Simulation summary

Within r²SCAN on HSE06 geometries, a defect pair of Al replacing Ga and Ca replacing Ga (Al_Ga–Ca_Ga) in hexagonal gallium nitride (charge +1, spin 1, about C1 symmetry, nucleus: Ga with 4 N at 1.93 to 1.96 Å, 1.96 Å from the atom with the most spin) (remark: the isotropic part lacks core polarization; in a test radical the isotropic part was over 25% off the all-electron value) is found to have a ⁶⁹Ga isotropic hyperfine coupling of -45.1 MHz and a dipolar hyperfine coupling T(⁶⁹Ga) (A∥ = A_iso + 2T) of 1.24 MHz.